Simulation summary

fcc Ti
functional: DFT-PBE
B_0: 109 GPa
measured: Ti (P63/mmc): bulk modulus 107.7 GPa (293 K)

In2LiH6 [P321]
functional: RPBE+D3
near-Fermi-level density of states (DOS, window half-width ≈ 0.2 eV): 0.137 states/eV per atom